DFT results

## PtAl$_2$ (platinum dialuminide) (Fm$\bar{3}$m)
PBEsol + defect scattering theory results
remark: not checked against measurements; spin-orbit coupling would change it
dilute-limit defect resistivity per 1 at.% Pt excess, compensated by interstitial Pt (Pt_i): 6.36 uOhm cm